DFT results

| crystal | symmetry | theory | result |
|---|---|---|---|
| Ca3PtZn8 | R-3m | r²SCAN | elastic shear modulus 37.7 GPa; Young's modulus 96.5 GPa; Poisson's coefficient ν 0.28; ρ 6.44 g/cm³; K 72.3 GPa; universal elastic anisotropy index 0.30 |
| TaMnPt$_{6}$ | P4/mmm | r²SCAN | smallest platinum–platinum separation d$_{min}$ 2.76 Å; minimum Ta–Pt interatomic distance 2.76 Å; minimum Mn–Pt interatomic distance 2.80 Å |